KSc2FeO6 in R-3 / CHGNet 0.3.0+D3(BJ) (machine-learned potential) / elastic constant C44 28.90 GPa / Poisson's ratio (Hill average) 0.292 / longitudinal speed of sound in a polycrystal 6.407 km/s / transverse speed of sound in a polycrystal 3.473 km/s / elastic Debye temperature 489.5 K
HfTiSi in I4/mmm / PET-OMat-S (machine-learned potential) / elastic constant C44 85.91 GPa / Poisson's ratio (Hill average) 0.276
LaYGa2Zn2 in P-3m1 / PET-OMat-S (machine-learned potential) / elastic constant C44 46.92 GPa / Poisson's ratio (Hill average) 0.215 / longitudinal speed of sound in a polycrystal 4.529 km/s / transverse speed of sound in a polycrystal 2.728 km/s / elastic Debye temperature 321.0 K
FrLaO2 in P63/mmc / PET-MAD-S 1.6 (machine-learned potential) / elastic constant C44 17.54 GPa / Poisson's ratio (Hill average) 0.319 / longitudinal speed of sound in a polycrystal 3.962 km/s / transverse speed of sound in a polycrystal 2.043 km/s / elastic Debye temperature 242.6 K
ordered Mg0.5Hg0.5SnP2 in I-4 / MACE-MPA-0 (machine-learned potential) / elastic constant C44 25.03 GPa / Poisson's ratio (Hill average) 0.364 / longitudinal speed of sound in a polycrystal 4.413 km/s / transverse speed of sound in a polycrystal 2.041 km/s / elastic Debye temperature 232.3 K
Au2InAg2Sb in P-4m2 / PET-OMAD-S (machine-learned potential) / elastic constant C44 10.48 GPa / Poisson's ratio (Hill average) 0.458 / longitudinal speed of sound in a polycrystal 2.982 km/s / transverse speed of sound in a polycrystal 0.835 km/s / elastic Debye temperature 101.5 K
HfPd2Au in I4/mmm / PET-OMat-S (machine-learned potential) / elastic constant C44 85.82 GPa / Poisson's ratio (Hill average) 0.323 / longitudinal speed of sound in a polycrystal 4.241 km/s / transverse speed of sound in a polycrystal 2.170 km/s / elastic Debye temperature 282.6 K
LuSc2S3 in P-3m1 / PET-OMat-S (machine-learned potential) / elastic constant C44 70.03 GPa / Poisson's ratio (Hill average) 0.330 / longitudinal speed of sound in a polycrystal 5.250 km/s / transverse speed of sound in a polycrystal 2.645 km/s / elastic Debye temperature 334.5 K
BaMgCu2V2O8 in P-3 / PET-OMAD-S (machine-learned potential) / elastic constant C44 43.48 GPa / Poisson's ratio (Hill average) 0.333 / longitudinal speed of sound in a polycrystal 5.674 km/s / transverse speed of sound in a polycrystal 2.837 km/s / elastic Debye temperature 411.7 K
Fe2GaGe in Fm-3m / HSE06 / elastic constant C44 99.68 GPa / Poisson's ratio (Hill average) 0.285 / longitudinal speed of sound in a polycrystal 6.300 km/s / transverse speed of sound in a polycrystal 3.451 km/s / elastic Debye temperature 509.9 K
AuAgCu2 in I4/mmm / PET-MAD-S 1.6 (machine-learned potential) / elastic constant C44 61.67 GPa / Poisson's ratio (Hill average) 0.364 / longitudinal speed of sound in a polycrystal 3.741 km/s / transverse speed of sound in a polycrystal 1.728 km/s / elastic Debye temperature 237.7 K
RuIr in P4/mmm / PET-OMAD-S (machine-learned potential) / elastic constant C44 286.2 GPa / Poisson's ratio (Hill average) 0.203 / longitudinal speed of sound in a polycrystal 6.205 km/s / transverse speed of sound in a polycrystal 3.787 km/s / elastic Debye temperature 520.5 K